Pca2_1 Hf0.5Zr0.5O2(111) ferroelectric capacitor with Ir(111) electrodes under short-circuit boundary conditions, 6 cation planes thick, ordered alloy, fcc Ir strained to fit the film, abrupt single-domain model, polarization counted from cubic fluorite, with 1/2 H added for each outermost cation at its top interface, polarized away from the top interface, at the interface that the polarization points away from; r²SCAN+rVV10 (remark: not checked against measurements); areal density of contacts from the film's H to the electrode's Ir 4.4 per nm²; shortest length of contacts from the film's H to the electrode's Ir 1.58 Å; mean length of contacts from the film's H to the electrode's Ir 1.59 Å; areal density of contacts from the film's O to the electrode's Ir 6.6 per nm²; shortest length of contacts from the film's O to the electrode's Ir 2.00 Å; mean length of contacts from the film's O to the electrode's Ir 2.10 Å